DFT results

Crystal & Space group & Case & Method & Remark & Result & measured \\
\hline
PbZn$_{3}$SSe$_{3}$ & Pmm2, #25 & ε = +1.5% along [010], all other strain components zero & HSE06 & - & m$_{e}$* 0.29 mₑ & - \\
PbSiO3 & Pmmn & - & LMBJ & - & hole effective mass (harmonic mean over directions) 1.642 mₑ & - \\
Ag$_{7}$Cu$_{3}$ & C2/m, #12 & - & PBEsol & without LO-TO splitting & top zone-centre optical mode 224 cm-1 & - \\
Na2TlCl5 & I4mm & - & r²SCAN & - & lowest photon energy hν with α ≥ 10 μm⁻¹ 3.300 eV; 589 nm reflectivity 6.236 %; optical constant n at 589 nm 1.666; optical extinction coefficient at a wavelength of 589 nm 0.000; optical constant n at 193 nm 1.528; optical extinction coefficient at a wavelength of 193 nm 0.048 & - \\
K$_{2}$SI$_{3}$Br$_{3}$ & Fmm2, #42 & +2.4% isotropic strain within the (001) plane & PBEsol & - & m$_{e}$* 0.22 mₑ & - \\
In$_{2}$Ag$_{2}$Sn$_{3}$ & I4/mmm, #139 & - & PET-OMat-S (machine-learned potential) & without LO-TO splitting & top zone-centre optical mode 102 cm-1 & - \\
Fe$_{3}$N$_{2}$ & I4/mmm, #139 & - & OFR2 & - & net magnetic moment μ 1.17 μB/atom & - \\
CsScS$_{2}$ & P6$_{3}$/mmc, #194 & - & HSE06 & - & m$_{e}$* 0.52 mₑ & - \\
C$_{4}$H$_{10}$Br$_{2}$CuN$_{10}$ & P$\bar{1}$, #2 & - & r2SCAN+rVV10 & - & calculated band gap 1.34 eV & - \\
15R-ZnS & R3m & - & r²SCAN & - & crystal density 4.133 g cm⁻³; average nearest-neighbor distance ⟨d$_{NN}$⟩ 2.333 Å; lattice constant a 3.809 Å; c-axis length 46.74 Å; shortest Zn nearest-neighbor distance 2.333 Å & a = 3.82, c = 46.8 Å (15R, hexagonal axes); ZnS (α, P63mc): density 3.98 g/cm³ (300 K) \\
Y$_{3}$Te$_{2}$S$_{2}$ & C2/m, #12 & - & PBEsol & - & cell volume per atom 28.6 Å3/atom & - \\
ScO$_{2}$ & C2/m, #12 & +2.4% isotropic strain within the (001) plane & HSE06 & doubtful & hole effective mass (harmonic mean over directions) 1.563 mₑ & - \\
RbLiCoSe$_{2}$ & I$\bar{4}$m2, #119 & with the lattice vectors of RbLiCdSe$_{2}$ & PBEsol & - & bulk elastic modulus 14 GPa & - \\
Sc$_{4}$Bi$_{3}$Se & Cmmm, #65 & ordered, space group Cmmm & r²SCAN & - & lattice constant a 8.342 Å; cell parameter along the b axis 11.77 Å; c-axis length 4.158 Å; crystal density 7.203 g cm⁻³; average nearest-neighbor distance ⟨d$_{NN}$⟩ 2.909 Å & - \\
CsHgTlCl6 & P312 & +2% uniaxial strain along [11-20] & PBEsol & - & strain-induced change in total energy 0.360 meV per atom; longitudinal stress in uniaxial tension (+) or compression (−) 0.178 GPa & - \\
C$_{6}$H$_{15}$N$_{3}$O$_{7}$ & P2$_{1}$, #4 & external pressure of 1.5 GPa & DSH & - & calculated band gap 8.58 eV & - \\